parallel bilayer of PtSe2 on ZrS2 in AbC CaB stacking, sites labeled bottom to top, uppercase for anions and lowercase for cations, strained to the same lattice parameter
functional: optB86b-vdW
remark: not checked against measurements
electrostatic potential difference (vacuum above minus vacuum below): 176.4 mV

α-cristobalite SiO2(101) with 4.9 single silanols per nm², reaction O-HfCl3* + MeOH → O-HfCl2(OMe)* + HCl (co-reactant's ligand exchange; following O-H* + HfCl4 → O-HfCl3* + HCl; the grafted Hf is bonded to one O and one OH of the surface), 1.63 nm² cell
functional: r2SCAN+rVV10
remark: this method missed its lab check on barriers
forward reaction barrier from the adsorbed state: 1.05 eV
ΔE_TS with reactants at infinite separation as reference: -0.15 eV
reverse activation energy from the adsorbed products: 0.08 eV
overall barrier height, largest energy difference between any state and a later, higher one, counting desorption: 1.35 eV

reaction Ru(hfac)2* + O* → Ru(hfac)* + CF3C(O)2CHC(CF3)O* on Ru(0001), hfac: hexafluoroacetylacetonate
functional: RPBE//rev-vdW-DF2
remark: this method puts whole depositions too far uphill
reaction energy at infinite separation of the adsorbed species: 1.11 eV

Pca2₁ Hf0.5Zr0.5O2 with La on 12.5% and Ta on 12.5% of the cation sites, zero stress, single Hf12Zr12La4Ta4O64 SQS, lowest-energy unconstrained switching path found, 32 f.u. reversed
functional: HSE06 on r2SCAN+rVV10 geometries
remark: not checked against measurements; the polar phase is strongly distorted
polarisation switching barrier: 4.4 meV per formula unit

zinc(II) sulfide (F-43m, cubic), intrinsic-type stacking fault on the (111) plane, 2% in-plane biaxial compression
functional: HSE06 on r2SCAN geometries
remark: not checked against measurements
fault energy per unit area: 2.2 mJ/m²

the gas-phase dissociative electron attachment e⁻ + Co(CO)3 → Co(CO)2⁻ + CO
functional: CCSD(T)//ωB97X-D3(BJ)
remark: not checked against measurements; some of this molecule's thresholds have a large triples correction; spin-contaminated; a ground state's spin is unsure
thermochemical threshold at 0 K: 0.61 eV

amorphous phase of InGaZnO4 (3 K/ps quench), In atom (bonded to 6 O; to 5 O without the defect; 3.35 Å from the defect) at interstitial H (charge -1; as H on metal; nearest metals Zn at 1.6 Å, In at 1.8 Å, In at 3.4 Å, In at 3.4 Å and Zn at 3.4 Å)
functional: HSE06 on r2SCAN geometries
remark: such values missed their lab check, which had only other elements; a learned potential made the glass; usually not the lowest form at this charge; includes a lasting rearrangement of the glass
nuclear quadrupole interaction constant C_Q(¹¹⁵In): 295 MHz

an isolated pair of neutral Mg and Si atoms, lowest electronic state found, relative to the separate atoms
functional: scalar-relativistic ωB97M-V
remark: not checked against measurements
interaction energy ΔE_int at 0.8 Å: 104.2 eV
interaction energy ΔE_int at 0.9 Å: 67.64 eV
interaction energy ΔE_int at 1 Å: 46.07 eV
interaction energy ΔE_int at 1.1 Å: 32.65 eV
interaction energy ΔE_int at 1.2 Å: 23.80 eV
interaction energy ΔE_int at 1.3 Å: 17.61 eV

D022-TiGa3
functional: r2SCAN meta-GGA
lattice parameter a: 3.762 Å
unit cell dimension c: 8.731 Å
experiment: a = 3.789, c = 8.734 Å (D022)

breaking of the Si-N bond by F⁻(aq) in silicon nitride modeled as the cluster Si(NH2)2F-NHSiH3, with 6 extra explicit water molecules and 1 M etchant, via an associative route
functional: r2SCAN-D4/SMD//B3LYP-D4
remark: this method missed its lab check; in ωB97M-V/SMD it lies below a neighboring minimum, so is no barrier from that side
Gibbs energy of the sixth transition state relative to the separated reactants (H transfer, 25 °C): -18.2 kJ/mol
Gibbs energy of the seventh transition state relative to the separated reactants (H transfer, 25 °C): 4.1 kJ/mol
Gibbs energy of the ninth transition state relative to the separated reactants (Si-N breaks, 25 °C): 17.2 kJ/mol

pyridine adsorbed on bare RuAl(110), adsorbed without dissociation, 1.00/nm²
functional: r2SCAN+rVV10
shortest C-Ru bond length between adsorbate and surface: 2.17 Å
shortest N-Ru bond length between adsorbate and surface: 2.19 Å
shortest C-Al bond length between adsorbate and surface: 2.17 Å
shortest N-Al bond length between adsorbate and surface: 2.10 Å
shortest H-Ru bond length between adsorbate and surface: 2.01 Å
largest C-N bond length change, adsorbed minus free molecule: 0.109 Å

N on O's site in amorphous In-Ga-Zn oxide (In:Ga:Zn = 10:1:1), Fermi level at the conduction band minimum, against ½N2 and ½O2
functional: r2SCAN meta-GGA
remark: a learned potential made the glass; not checked against measurements, and a related check on crystals missed
site-to-site standard deviation of the formation energy in charge state +1: 0.42 eV
site-to-site standard deviation of the formation energy in charge state -1: 0.30 eV

O vacancy close to the interface of polar 4H-SiC surfaces with nitrided SiO2, interface 1: nitrided SiO2/4H-SiC(0001), Si face, depth into amorphous SiO2: 4.6 Å, site coordination: 2 Si
functional: HISS
remark: one site in one model; shallow levels aren't counted
favored charge state with the Fermi energy at the 4H-SiC VBM: 2 e
stable charge q for a Fermi energy at the 4H-SiC conduction-band edge: 0.00 e

amorphous mixed oxide of indium, gallium and zinc in the atomic proportions 2:1:2, O atom (bonded to 2 Ga and 1 Zn; 3.91 Å from the defect) at interstitial H (charge -1; as H on metal; nearest metals Ga at 1.6 Å, Ga at 2.1 Å, Zn at 2.9 Å, Ga at 3.2 Å and Ga at 3.2 Å)
functional: r2SCAN meta-GGA
remark: such values missed their lab check; a learned potential made the glass; usually not the lowest form at this charge; the sign means little, as η is near 1
¹⁷O QCC (C_Q): 2.41 MHz
asymmetry parameter η of the electric field gradient tensor: 0.99

180° domain wall on the (31-40) plane in wurtzite AlN, stepped IDB* (a kink each 3½ cells), propagating through movement of those kinks, under +2% c-plane biaxial strain
functional: LDA on r2SCAN+rVV10 geometries
remark: not checked against measurements
domain-wall energy: 264.8 mJ/m²
E_a for one-step motion of the whole domain wall, per unit area: 112.3 mJ/m²

EtCpH/Mo(110), EtCpH: 1-ethylcyclopentadiene
functional: detailed balance with unit sticking on rev-vdW-DF2
remark: this method missed its lab check on binding energies
lg(k_des/s⁻¹) at T = 200 °C: -9.0
lg(k_des/s⁻¹) at T = 300 °C: -4.1
lg(k_des/s⁻¹) at T = 400 °C: -0.7

zinc-blende InSb (F-43m), Mg on In's site
functional: r2SCAN+rVV10
magnesium Bader net charge at a total defect charge of -1: 1.54 e

amorphous mixed oxide of indium, gallium and zinc in the atomic proportions 4:2:3, O atom (bonded to 1 In and 3 Zn; 3.00 Å from the defect) at interstitial H (charge +1; as a hydroxyl; nearest metals Zn at 2.2 Å, Zn at 2.6 Å, In at 2.6 Å, In at 2.7 Å and In at 2.8 Å)
functional: LAK on r2SCAN geometries
remark: such values missed their lab check; a learned potential made the glass
¹⁷O QCC (C_Q): 2.19 MHz

adsorbed CH3NCCH2 on Sc–Si-terminated ScSi(010) (lattice constants ordered c < a < b)
functional: RPBE//rev-vdW-DF2
remark: the same calculation in rev-vdW-DF2 missed its lab check on binding energies
ΔG of adsorption at 200 °C and a pressure of 10 Pa, harmonic adsorbate model: -0.22 eV
ΔG of adsorption at 300 °C and a pressure of 10 Pa, harmonic adsorbate model: 0.06 eV
ΔG of adsorption at 400 °C and a pressure of 10 Pa, harmonic adsorbate model: 0.35 eV

near-interfacial V_O in an amorphous ZrO2/Al2O3 bilayer, both layers amorphous, site in the amorphous ZrO2 film, 1.8 Å off interface 1, CN = 4 (Zr)
functional: HSE06 hybrid DFT
remark: one site in one model; this method missed its lab check
Fermi contact coupling of 91Zr at the atom carrying the most spin, charge state +1: -52.9 MHz

amorphous Al2O3 on an amorphous InGaZn4O7 substrate, O atom (bonded to 3 Al at 1.73 to 2.01 Å; 1.4 Å from the defect's centre; 2.3 Å into the amorphous Al2O3 from the interface) at an O vacancy with added 2 H (charge +2; 1.4 Å into the amorphous Al2O3 from the interface) in a stack
functional: HSE06 hybrid DFT
remark: one small model of the interface; includes a wider rearrangement of the stack
q_O (IAO, ground state): -0.91 e

gaseous Si3H8, name: trisilane
functional: binary-encounter-Bethe (BEB) theory on Hartree-Fock orbitals with an ωB97M-V threshold
remark: not checked against measurements
maximum total electron ionization cross section σ_max: 12.9 Å²
electron energy at which the ionization cross section peaks: 59 eV

second intermediate in the aqueous cleavage of the Si-O bond of Si(OH)3-OZr(OH)3 (a cluster model of a silicate of Zr) by OH⁻, 3 further explicit waters, etchant at 1 mol/L, associative path; at this point: adduct
functional: ωB97M-V/SMD//B3LYP-D4
bond order (Wiberg) of the Si–O linkage to the departing fragment: 0.44
intrinsic atomic orbital (IAO) charge on the Si center: 1.86 e
q_IAO(leaving O): -0.83 e

sinoite (disilicon dinitride oxide), V_O-N_O complex, charge 0, spin 1/2, about Cs symmetry, nucleus: N with 3 Si at 1.72 to 1.73 Å, 2.74 Å from the atom with the most spin, mean of 2 alike
functional: r2SCAN on HSE06 geometries
remark: in a test radical the isotropic part was over 25% off the all-electron value
isotropic ¹⁴N hfcc: 2.16 MHz
dipolar hyperfine coupling T of ¹⁴N (A∥ = A_iso + 2T): 2.29 MHz

O diffusion into the Ni/Si-terminated NiSi(111) surface, axes b < a < c, the most weakly bound atom of an adsorbed layer of 5.2 O atoms/nm² (4 per cell), with the others left on the surface, from its most stable site up to 2.15 Å deep to that 2.15 to 4.3 Å deep
functional: RPBE on rescaled rev-vdW-DF2 geometries
remark: not checked against measurements; the layer reconstructs the surface, and other reconstructions may be lower; a lower route may have been missed
overall energy barrier without zero-point correction: 1.80 eV

amorphous mixed oxide of indium, gallium and zinc in the atomic proportions 3:1:1, O atom (bonded to 2 In and 1 Zn; 3.70 Å from the defect) at interstitial H (charge -1; as H on metal; nearest metals In at 1.9 Å, In at 2.0 Å, In at 2.7 Å, Zn at 2.9 Å and In at 3.2 Å)
functional: r2SCAN meta-GGA
remark: such values missed their lab check; a learned potential made the glass; usually not the lowest form at this charge; includes a lasting rearrangement of the glass
¹⁷O QCC (C_Q): 5.33 MHz
asymmetry parameter η of the electric field gradient tensor: 0.18

a-TiO2 with an OH site density of 4.1 sites/nm², reaction O-H* + HfCl4 → O-HfCl3* + HCl at a full inhibitor layer of 3-hexyne (bound by hexyne + H* → C6H11*; 2.7 per nm²), slab cell with a surface area of 1.46 nm²
functional: rev-vdW-DF2//r2SCAN+rVV10
remark: not checked against measurements; one patch of a glass that a learned potential made
reaction energy from the separated reactants to the adsorbed products: -0.77 eV

Cu2O(100) with a bridging OH density of 5.6 nm⁻², as a model of the native oxide on Cu, pyridine adsorbed, slab cell with a surface area of 1.43 nm²
functional: r2SCAN+rVV10
change in surface dipole moment per simulation cell upon adsorption (positive when its positive end faces outward): 0.30 e Å
zero-point energy correction to the adsorption energy: 0.03 eV
adsorption entropy from harmonic vibrational frequencies at 250 °C and 1 bar: -154 J/(mol K)

β-trisilicon tetranitride, point defect Ti_i, most stable geometry for each charge state
functional: HSE06 hybrid DFT
remark: not checked against measurements
(2+/+) CTL above the VBM: 2.78 eV
d(E_T − E_V)/dp, +2/+1 level: 0 meV/GPa
rate of change with pressure of E_C − E_T for the (+2/+1) level: 14 meV/GPa

reaction Rh(cod)(Cp)* → Rh(cod)* + (Cp)* on Rh(111) precovered with 3.8 NH per nm², 1.57 nm² cell, cod: 1,5-cyclooctadiene
functional: rev-vdW-DF2
remark: this method missed its lab check on clean surfaces' barriers; any barrier to entering the layer is left out; only an estimate, as no saddle converged
transition-state energy relative to the gas-phase reactant: -0.17 eV

(30-31)[1-210] symmetric tilt grain boundary in AlB2-type TiB2
functional: r2SCAN + Landauer transport
remark: this method missed its lab check on pure metals' clean boundaries
RA: 4.05 fΩ m²
mean electron reflection probability: 58.3 %
Landauer–Büttiker conductance per unit area: 0.1442 ×10¹⁵ S/m²

bare TiN(100), surface Ti atom (bonded to 5 N, and to O and Mo of the adsorbate; 0.1 Å above the adsorbate-free surface's top heavy atom) beside the adsorbed product of the step MoO2Cl2 → MoO2Cl* + Cl*, coverage 0.86 per nm²
functional: RPBE ΔSCF on r2SCAN+rVV10 geometries
remark: its lab check passed, but had no case like this; its calibration, in a metal, may not carry over; the product may have lower forms
Fermi-referenced Ti 2p3/2 XPS binding energy calibrated to a single measured peak: 454.81 eV